First-principles data

Calculations on orthorhombic La₂NiZn in Amm2 with DFT-PBEsol yield a lowest optical phonon frequency at Γ (imaginary shown as negative) of 49.17 1/cm. With MACE-MPA-0 (machine-learned potential), we obtain for Ta2W in I4/mmm a lowest optical phonon frequency at Γ (imaginary shown as negative) of 141.5 1/cm. Calculations on tetragonal yttrium oxytelluride in I4/mmm with PET-OMAD-S (machine-learned potential) yield a volume per atom of 18.3 Å³ per atom. With WC, we obtain for rhombohedral CaSSrTe in R3m a hole conductivity effective mass (directional harmonic mean) of 0.403 m₀. Calculations on rhombohedral CdS₂Sc in R-3m (constrained to the MgScS₂ lattice) with hybrid DFT (HSE06) (remark: without LO-TO splitting) yield a highest-frequency Γ mode without LO–TO splitting of 333 1/cm. Calculations on orthorhombic As₂BaMgSr in Cmc2₁ (under an applied pressure of 1.5 GPa) with MACE-MPA-0 (machine-learned potential) yield a volume per atom of 29.5 Å³ per atom. With PET-OMAD-S (machine-learned potential), we obtain for trigonal As₃Ga₂In₂Sb in P3m1 ([1-100] axis strained uniaxially by -0.8%) an E_strain of 0.312 meV atom⁻¹ and an applied uniaxial stress (σ > 0 for tension) of -0.465 GPa. Calculations on orthorhombic Mo₂N₄TaW in Pmm2 with PET-MAD-S 1.6 (machine-learned potential) yield a bulk modulus K of 276 GPa.